Formula	Symmetry	Method	Remark	Magnetization M [μB/atom]
Rb<sub>7</sub>Cu<sub>6</sub>O<sub>13</sub>	Cmcm, no. 63	r²SCAN+U	the magnetic order is undecided	0.04
Ni2CoO3	P63/mmc	r²SCAN+U	-	0.00